[r2SCAN] orthorhombic AgLaBaSi3 in Fmmm, No. 69: mean Bader charge (Ba) = 1.21 e, mean Bader charge (La) = 1.47 e, mean Bader charge (Ag) = -0.59 e, mean Bader charge (Si) = -0.70 e
[r2SCAN] orthorhombic W10Si3B3 in Fmm2, No. 42: mean Bader charge (W) = 0.48 e, mean Bader charge (Si) = -0.61 e, mean Bader charge (B) = -1.01 e